{"compound": "Re3MoTe8", "space_group": "Pm, No. 6", "method": "r2SCAN+rVV10", "remark": "doubtful: it includes the strain energy of another functional's geometry", "ΔEf [eV/atom]": -0.1}
{"compound": "Ta2O5", "space_group": "Pmmn, No. 59", "system": "Cl-for-O substitution (site 3 of 3), x_Cl = 5%", "method": "PBE", "remark": "doubtful", "total spin moment per cell [μ_B]": 0.000, "maximum spin magnetic moment on a single atom [μ_B]": 0.000}
{"compound": "cinnabar CdTe", "space_group": "P3121", "system": "(10-10) surface, 9.1 Å film", "method": "r²SCAN", "remark": "doubtful: it includes the strain energy of another functional's geometry", "γ_surf [J/m2]": 0.4}
{"compound": "TiSiO4", "space_group": "Pmn21", "system": "As substituting for O (next to 1 Si and 2 Ti), 12.5% As", "method": "HSE06", "total spin moment per cell [μ_B]": 1, "maximum spin magnetic moment on a single atom [μ_B]": 0.322}
{"compound": "Na3ClI2", "space_group": "P-3m1, No. 164", "system": "(11-20) surface, t_film = 6.6 Å", "method": "HSE06", "theoretical bandgap energy [eV]": 4.1}
{"compound": "TiSnS4", "space_group": "P-3m1, No. 164", "system": "As-for-S substitution (next to 3 Ti), x_As = 6.25%", "method": "PBE+D3(BJ)", "theoretical gap between the highest occupied and lowest unoccupied levels [eV]": 0.000}
{"compound": "Ga4AlP5", "space_group": "Imm2", "method": "HSE06@PBE", "theoretical bandgap energy [eV]": 2.3}
{"compound": "ScAlO3", "space_group": "R3c, No. 161", "method": "rigid-ion Morse (force field)", "minimum optical phonon frequency ω_min at the Γ point (imaginary modes negative) [cm⁻¹]": 216.0}
{"compound": "Mg2PBr", "space_group": "R3m, No. 160", "method": "PBE", "mean atomic volume [Å³ per atom]": 28}
{"compound": "BaSrTi2O6", "space_group": "R3m, No. 160", "system": "N-for-O substitution (5-fold site), x_N = 8.33%", "method": "PBE", "total spin moment per cell [μ_B]": 1, "maximum spin magnetic moment on a single atom [μ_B]": 0.822}
{"compound": "BeZn4Se5", "space_group": "I-4m2, No. 119", "system": "(100) surface, t_film = 4.0 Å", "method": "PBE", "mean NN distance [angstrom]": 2.329, "slab thickness between the outermost nuclei [angstrom]": 2.652, "shortest nearest-neighbor distance [angstrom]": 2.138}
{"compound": "Zr2CoNiIn", "space_group": "Cmmm, No. 65", "method": "PET-OMat-S (machine-learned potential)", "mean atomic volume [Å³ per atom]": 17}
{"compound": "CsCl-type AuMg", "system": "(110) surface, t_film = 18.4 Å", "method": "optB86b-vdW", "remark": "doubtful: it includes the strain energy of another functional's geometry", "γ_surf [J/m2]": 1.0}
{"compound": "Hg3Zn2SeTe4", "space_group": "Cm, No. 8", "system": "neutral Cu interstitial defect, 30-atom host supercell, chemical potentials taken from the elemental phases", "method": "PBEsol", "formation energy [eV]": 1.4}
{"compound": "MgZnO2", "space_group": "P3m1", "method": "PET-OMAD-S (machine-learned potential)", "mean atomic volume [Å³ per atom]": 12}
{"compound": "YInGa2N4", "space_group": "I-4", "system": "Pb substituting for Y, 1 in 4", "method": "LAK", "remark": "doubtful", "total spin moment per cell [μ_B]": 0.375, "maximum spin magnetic moment on a single atom [μ_B]": 0.064}
{"compound": "HfNbN2", "space_group": "C2/m, No. 12", "method": "PW91", "remark": "doubtful: it includes the strain energy of another functional's geometry", "ΔEf [eV/atom]": -1.6}
{"compound": "HfZrTi2O8", "space_group": "I-4", "method": "PBEsol", "unit cell dimension a [angstrom]": 4.937, "c [angstrom]": 10.37}
{"compound": "Zn2SnGeO6", "space_group": "R3, No. 146", "system": "neutral Zn antisite on the Sn site, 40-atom supercell", "method": "PBE+D3", "total spin moment per cell [μ_B]": 1.999, "maximum spin magnetic moment on a single atom [μ_B]": 0.218}
{"compound": "In4AlP4Sb", "space_group": "Cm, No. 8", "system": "(010) surface, t_film = 6.3 Å", "method": "PBE", "conduction band minimum below the vacuum level [eV]": 4.5}
{"compound": "rock-salt ZrC", "system": "neutral C-site vacancy, 32-atom supercell, C-rich conditions", "method": "PBEsol", "formation energy [eV]": 1.1}
{"compound": "Cu", "space_group": "Fm-3m", "system": "(111) surface, 4.1 Å film", "method": "MACE-MPA-0 (machine-learned potential)", "γ_surf [J/m2]": 1.2, "experiment": "Cu (Fm-3m): mean surface energy = 1.7 J/m² (approximate, solid-vapour)"}
{"compound": "LaCe2Ir9", "space_group": "R3m, No. 160", "method": "r²SCAN", "remark": "doubtful: the average over energy may be far from the value at the Fermi level itself, and can even change the other way", "D(E) averaged from about 0.4 eV below to about 0.4 eV above EF [states/eV per atom]": 1.177}
{"compound": "Ca3TiCBi2", "space_group": "P-6m2, No. 187", "method": "PBEsol", "D(E) averaged from about 0.4 eV below to about 0.4 eV above EF [states/eV per atom]": 0.711}
{"compound": "KNa5S6", "space_group": "Amm2", "method": "HSE06", "theoretical widest band gap in the vicinity of the Fermi level [eV]": 1.937, "theoretical gap between the highest occupied and lowest unoccupied levels [eV]": 1.937}
{"compound": "α-Si3N4", "system": "S-for-N substitution (site 4 of 4), substitution level 1/16", "method": "LDA", "remark": "doubtful: the moment doesn't fit the electron count, so bands are partly filled on this k-mesh", "total spin moment per cell [μ_B]": 0.604, "maximum spin magnetic moment on a single atom [μ_B]": 0.101}
{"compound": "hexagonal Lu2O3", "system": "(0001) surface, t_film = 17.3 Å", "method": "PBE+D3(BJ)", "valence band maximum below the vacuum level [eV]": 6.5}
{"compound": "ZrTi2N3", "space_group": "I4/mmm, No. 139", "method": "PBE", "D(E) averaged from about 0.2 eV below to about 0.2 eV above EF [states/eV per atom]": 0.397}
{"compound": "VFeSb", "space_group": "F-43m", "system": "(110) surface, 4.0 Å film", "method": "PBEsol", "remark": "doubtful", "work function [eV]": 4.3}
{"compound": "Zr2Mo2S7Br", "space_group": "P3m1, No. 156", "system": "intermediate defect pair", "method": "vdW-DF-C09", "remark": "doubtful", "D(E) averaged from about 0.4 eV below to about 0.4 eV above EF [states/eV per atom]": 0.368}
{"compound": "monoclinic Ga2S3", "space_group": "Cc, No. 9", "system": "(010) surface, t_film = 13.1 Å", "method": "PBE", "γ_surf [J/m2]": 0.4}
{"compound": "CuSnO2", "space_group": "P4mm, No. 99", "system": "freestanding sheet, 2-layer", "method": "r2SCAN+D3(BJ)", "remark": "doubtful", "work function [eV]": 5.0}